First-principles data

Compound	Symmetry	System	Theory	Remark	Seebeck coefficient at 300 K (doping 1e+18 per cm³) [μV/K]	Seebeck coefficient at 300 K (doping 1e+19 per cm³) [μV/K]	Seebeck coefficient at 300 K (doping 1e+20 per cm³) [μV/K]	Seebeck coefficient at 300 K (doping 1e+21 per cm³) [μV/K]
Ca5Ge3	I4/mcm, no. 140	electron transport	r2SCAN + SOC	The undoped crystal's own electrons and holes change the coefficient by 10 μV/K or more up to 10²⁰ per cm³ at 300 K, up to 10²⁰ at 600 K and up to 10²⁰ at 900 K, and the second set's often at heavier doping and lower temperature too. Those values hang on the overlap, and on giving electrons and holes the same relaxation time. r2SCAN can close a real gap. HSE06 gives these bands no gap	-7	-8	-21	-26